First-principles data

Calculations on a (1 0 0)-oriented Fe3NiP2 surface (Pmn21) (5.3 Å thick film) with WC yield a density of states within about 0.2 eV of the Fermi level of 0.928 states/eV per atom, a spin polarisation near the Fermi level of -28.09 % and a largest spin moment on one atom of 2.308 μB.

With PBE, we obtain for a free-standing 2D crystal of MoPdS6Ti (Cm) (thickness of 2 layers) a density of states within about 0.2 eV of the Fermi level of 0.225 states/eV per atom.

With LDA, we obtain for the (010) surface of B33 ZrNi (Cmcm) (4.9 Å film) a density of states within about 0.2 eV of the Fermi level of 1.066 states/eV per atom.

With PBE, we obtain for the (110) surface of Ru2Co3Si5 (P4/mmm) (4.1 Å film) a density of states within about 0.2 eV of the Fermi level of 0.636 states/eV per atom.

With PBEsol, we obtain for a (11-20)-oriented delta-NW surface (P-6m2) (11.4 Å thick film) a density of states within about 0.2 eV of the Fermi level of 0.508 states/eV per atom.

With LDA, we obtain for a (001) slab of Ti2Zn (with a thickness of about 11 Å) a density of states within about 0.2 eV of the Fermi level of 1.382 states/eV per atom.

Calculations on a (001) slab of Nb (with a thickness of about 12 Å) with LDA yield a density of states within about 0.2 eV of the Fermi level of 1.315 states/eV per atom.

Calculations on a (110) slab of Cu2InLa (~7 Å thick, outermost In replaced by Au) with revPBE yield a density of states within about 0.2 eV of the Fermi level of 0.593 states/eV per atom.